CaSiF6 (No. 36) by r²SCAN => volume 11.9 Å³/atom
SrCoO2 (I-42d) by r²SCAN => formation energy -1.98 eV/atom
MgV6Sn6 (No. 191) by r²SCAN => calculated band gap 0.00 eV
RhPtSi (No. 62), without spin polarization by r²SCAN => formation energy -0.72 eV/atom
LaCuOS (P4/nmm) by PBE => formation energy -2.04 eV/atom
Ti4MoAl3 (No. 139) by r²SCAN => formation energy -0.38 eV/atom
MgSeO3·H2O (P1) by r2SCAN+U => volume 11.6 Å³/atom
MnFeCo4Ge2 (No. 123) by r²SCAN => formation energy -0.26 eV/atom
ordered Na0.5Li1.5S (No. 11) by r2SCAN+rVV10 => volume 15.6 Å³/atom
La2ScAlO6 (No. 87) by PBE => volume 12.2 Å³/atom
Cs2NaYF6 (Fm-3m) by PBE => net magnetic moment 0.00 μB/atom
ZrCu4Cd (No. 216) by PBE => volume 14.8 Å³/atom
Rb2TlInH4 (No. 38) by r²SCAN => density 4.28 g/cm³, energy above competing phases 23 meV/atom, cohesive energy 2.08 eV/atom
CeFeO3 orthoferrite by PBE => largest atomic moment 3.26 μB, magnetisation 0.00 T, lead of parallel spins over the best other order -148 meV per magnetic atom
ordered Mg0.5Hg0.5O (No. 166) by an optimally tuned hybrid with spin-orbit coupling => calculated band gap 3.64 eV
TbPd5In4 (No. 12) by PBE => density 10.20 g/cm³, energy above competing phases 23 meV/atom, states at Fermi level 0.34 per eV per atom